First-principles data

r²SCAN gives Cr3Cu2IrSe8 (P4332, no. 212) a maximum magnetic moment on an individual atom of 2.86 μ_B, a μ_0M_s of 0.33 T, an absolute spin polarisation at the Fermi level of 8 % and a min(E_non-FM) − E_FM of 20 meV per magnetic atom.
r2SCAN+rVV10 gives Nb3Ta4Te14 (Ama2, no. 40) a maximum magnetic moment on an individual atom of 0.68 μ_B, a μ_0M_s of 0.00 T and a min(E_non-FM) − E_FM of -7 meV per magnetic atom.
r²SCAN gives MnCo (P4/mmm) a maximum magnetic moment on an individual atom of 3.51 μ_B, a μ_0M_s of 0.06 T, an absolute spin polarisation at the Fermi level of 5 % and a min(E_non-FM) − E_FM of -118 meV per magnetic atom.
r²SCAN predicts that Ag3BiCu3O8 (R-3m) has a maximum magnetic moment on an individual atom of 0.26 μ_B, a μ_0M_s of 0.04 T, an absolute spin polarisation at the Fermi level of 77 % and a min(E_non-FM) − E_FM of 9 meV per magnetic atom.
r2SCAN+rVV10 gives CsZrTe2 (R-3m) (remark: the magnetic order is undecided) a maximum magnetic moment on an individual atom of 0.31 μ_B, a μ_0M_s of 0.04 T, an absolute spin polarisation at the Fermi level of 29 % and a min(E_non-FM) − E_FM of 0.0 meV per magnetic atom.
r²SCAN gives Co6Sc12Sn (Im-3, no. 204) a maximum magnetic moment on an individual atom of 0.70 μ_B, a μ_0M_s of 0.01 T, an absolute spin polarisation at the Fermi level of 15 % and a min(E_non-FM) − E_FM of 6 meV per magnetic atom.
r²SCAN predicts that Fe2Ge2La (I4/mmm, no. 139) has a maximum magnetic moment on an individual atom of 2.86 μ_B, a μ_0M_s of 0.69 T, an absolute spin polarisation at the Fermi level of 41 % and a min(E_non-FM) − E_FM of 12 meV per magnetic atom.
r²SCAN predicts that BaCo2Ge2 (I4/mmm, no. 139) has a maximum magnetic moment on an individual atom of 1.30 μ_B, a μ_0M_s of 0.00 T, an absolute spin polarisation at the Fermi level of 0.00 % and a min(E_non-FM) − E_FM of -26 meV per magnetic atom.
r2SCAN+U gives AlLiMg2O8V4 (C222, no. 21) a maximum magnetic moment on an individual atom of 2.18 μ_B, a μ_0M_s of 0.00 T and a min(E_non-FM) − E_FM of -252.2 meV per magnetic atom.
r²SCAN gives delafossite AgFeO2 (R-3m) a maximum magnetic moment on an individual atom of 3.88 μ_B, a μ_0M_s of 0.00 T and a min(E_non-FM) − E_FM of -40 meV per magnetic atom.
r²SCAN gives CrP4Si2 (R3m, no. 160) a maximum magnetic moment on an individual atom of 1.83 μ_B, a μ_0M_s of 0.00 T and a min(E_non-FM) − E_FM of -106 meV per magnetic atom.
r²SCAN gives UTaN3 (Pnma) a maximum magnetic moment on an individual atom of 1.54 μ_B, a μ_0M_s of 0.36 T and a min(E_non-FM) − E_FM of 10 meV per magnetic atom.